Simulation summary

transition-state theory on HSE06-D3(BJ)//r2SCAN+rVV10 (no better than guessing on published processes) gives the initial uptake of bis(ethylcyclopentadienyl)ruthenium after the inhibitor (dimethylamino)trimethylsilane (100 Pa; a layer with a one-molecule gap in each cell wherever it stays, which leaves SiOCH with none) on amorphous WO3 with 4.1 OH per nm² (a model of tungsten's native oxide) versus methylated amorphous SiO2 (a model of SiOCH), with 2.8 Si-CH3 and 1.4 OH per nm² (precursor at 10 Pa) (remark: r2SCAN+rVV10 missed its lab check on sticking probabilities; first steps on ideal surfaces, not a film's selectivity; one patch of a glass that a learned potential made; the slab may have a lower form; this approach missed its lab check on selectivity; uptake on SiOCH may be too high; uptake on oxidised W may be too low) a log10 of the uptake rate on oxidised W over that on SiOCH (250 °C) of -9.2 and a log10 of the uptake rate on oxidised W over that on SiOCH (350 °C) of -8.5.